We ran rev-vdW-DF2 on H absorbed interstitially just under the Si-terminated NiSi2(111) surface (H coverage of 2.0 atoms/nm², most favorable site at most 2.58 Å beneath the surface) and found that its greatest distance moved by a host atom is 0.41 Å and its elastic strain energy stored in the host lattice is 0.41 eV. When C_ad on the (100) face of Rh (1.7 carbon atoms per square nanometre, energetically most favourable site) is calculated with rev-vdW-DF2, the greatest distance moved by a host atom is 0.13 Å and the elastic strain energy stored in the host lattice is 0.34 eV.